Computed values

Q: What does r²SCAN give for YSc6Zr2 [P-6m2]?
A: The Y-site Vzz is -5.06 ×10²¹ V/m², the electric field gradient asymmetry η at the yttrium nucleus is 0.00, the Zr-site Vzz is 9.40 ×10²¹ V/m², the electric field gradient asymmetry η at the zirconium nucleus is 0.00, the Zr NQCC (absolute value) is 40.0 MHz and the highest ν_NQR(Zr) is 12.0 MHz.

Q: What does HSE give for Ca2YSbO6 [No. 148]?
A: The calculated minimum direct energy gap is 6.10 eV, the calculated fundamental gap including spin–orbit effects is 5.80 eV and the calculated spin-orbit-corrected direct band-gap energy is 6.10 eV.

Q: What does r2SCAN+U give for Lu2CuO4 [No. 139]?
A: The heat of formation is -2.97 eV per atom.

Task: estimate the r²SCAN result for Sc5MgAu6 [No. 71].
Answer: mean atomic volume 19.1 A^3/atom

Q: What does r²SCAN give for Ba5Mg4Zn [No. 123]?
A: The wavelength of the dip in reflectivity is 720 nm and the R at the reflectance dip is 46 %.

Q: What does r2SCAN+rVV10 give for C10H14F3NO3S [No. 4]?
A: The calculated minimum direct energy gap is 2.94 eV.

Q: What does r²SCAN give for Ni6ZnGa5 [No. 65]?
A: The Zn-site Vzz is 0.12 ×10²¹ V/m², the electric field gradient asymmetry η at the zinc nucleus is 0.20, the Zn NQCC (absolute value) is 0.367 MHz and the highest ν_NQR(Zn) is 0.109 MHz.

Task: estimate the HSE result for Hf7SiO16 [No. 2].
Answer: calculated Eg 6.14 eV

Task: estimate the r2SCAN+rVV10 result for La8Si3Sb3 [C2].
Answer: worst-axis ρ0λ 52.6 ×10⁻¹⁶ Ω m²

Task: estimate the r²SCAN result for Sc4IrBi [No. 11].
Answer: average Bader charge of Sc 1.22 e, average Bader charge of Ir -2.97 e and average Bader charge of Bi -1.91 e

Task: estimate the r²SCAN result for ScCuAgGa [No. 216].
Answer: imaginary part of the interband dielectric function at 3 eV 12 and imaginary part of the interband dielectric function at 5 eV 11

Task: estimate the r²SCAN result for Sc6CN2S3 [No. 12].
Answer: imaginary part of the interband dielectric function at 3 eV 5.5 and imaginary part of the interband dielectric function at 5 eV 7.2

Task: estimate the r²SCAN result for HfRhCuSn [F-43m].
Answer: Sn 5s PDOS per atom integrated over occupied states 1.3, mean energy of the filled tin 5s states measured from the Fermi level -8.81 eV, Sn 5p PDOS per atom integrated over occupied states 3.1 and mean energy of the filled tin 5p states measured from the Fermi level -3.94 eV

Q: What does r2SCAN shifted to the HSE06 gap give for KAg2PSeS3 [Cm]?
A: The n(0) is 2.35, the ε_inf is 5.52, the real refractive index (589 nm) is 2.49, the Δn (long-wavelength limit) is 0.162, the birefringence at 589 nm is 0.191 and the threshold energy for direct absorption of 1 per micrometer is 3.15 eV.

Q: What does r²SCAN give for Cs4Mg3CdF12 [No. 166]?
A: The incompressibility is 53 GPa.

Task: estimate the r²SCAN result for MnPd4Au [Cmmm].
Answer: shear modulus G 53.8 GPa, elastic modulus (E) 146 GPa, lateral contraction ratio ν 0.35, ρ 12.3 g/cm3, B 165 GPa and elastic anisotropy index Aᵁ 1.4